Simulation summary

DFT-r2SCAN predicts that Ti3W2B4C3 [P-6m2] has a volume per atom of 9 Å3/atom.

r²SCAN+rVV10 predicts that Ti2CO2 [P-6m2] has a calculated lowest direct bandgap of 0.71 eV.

DFT-r2SCAN predicts that YRhZnSi [Cmcm] has a mass per unit volume of 6.46 g/cm³, an energy relative to competing phases of 150 meV per atom, an atomisation energy per atom of 4.69 eV/atom and a density of states at the Fermi level of 0.53 per eV per atom.

r²SCAN+rVV10 predicts that GeV2O7 [P21/c] has a formation energy from the elements of -2.3 eV/atom.

DFT-HSE06 predicts that YGeRuO6 [P312] has a calculated bandgap of 2.6 eV.

DFT (HSE06) predicts that CuMn(CO3)2 [P21/c] has a bandgap of the HSE06 calculation used as input to G0W0 of 2.92 eV.

Experiment gives Mo3C2 (phase not stated) a formation enthalpy of -64 kJ/mol. DFT-r2SCAN gives Mo3C2 [Fddd] a formation energy from the elements of 0.0 eV/atom.

Experimentally, MgO (periclase) has a formation enthalpy of -143.81 kcal/mol (single crystal, 298.15 K, macrocrystal). r²SCAN+rVV10 gives MgO [P63/mmc] a formation energy from the elements of -3.0 eV/atom.

DFT-r2SCAN gives the (10-11) surface of Mn2Cu3Ga [R-3m] an E_surf of 1.8 J/m^2.

DFT-r2SCAN predicts that KCaGd3Y2O5Cl6 [P31m] has a volume per atom of 24 Å3/atom.

r²SCAN+rVV10 predicts that PNTe [P-1] has a mass per unit volume of 4.64 g/cm³, an energy relative to competing phases of 138 meV per atom, an atomisation energy per atom of 3.73 eV/atom and a density of states at the Fermi level of 0.17 per eV per atom.

DFT-r2SCAN predicts that V3CoGaN [P213] has a shear modulus G of 132 GPa and a Young's modulus of 333 GPa.